- Mn2ScInO6 (space group R3): HSE calculated minimum vertical gap between the valence and conduction bands 1.69 eV
- V12CoSi3 (space group Pmmm): r²SCAN volume 12.6 Å3/atom
- monoclinic Al4GeO8 (space group C2/m): r2SCAN shifted to the HSE06 gap photon energy hν at the 1 per micron onset of direct absorption 6.60 eV, calculated E_onset − E_g 0.64 eV, photon energy hν at the 10 per micron onset of direct absorption 7.27 eV, absorption coefficient at 589 nm from direct transitions 0.00 per μm, theoretical maximum power conversion efficiency of a 0.5 μm thick solar cell from direct absorption 0.0 %
- orthorhombic LiBH4 (space group Ama2): r²SCAN 11 component of the elastic stiffness tensor in Voigt notation 42.4 GPa, 12 component of the elastic stiffness tensor in Voigt notation 7.2 GPa, 13 component of the elastic stiffness tensor in Voigt notation 6.8 GPa, 22 component of the elastic stiffness tensor in Voigt notation 27.6 GPa, 23 component of the elastic stiffness tensor in Voigt notation 20.6 GPa, 33 component of the elastic stiffness tensor in Voigt notation 23.9 GPa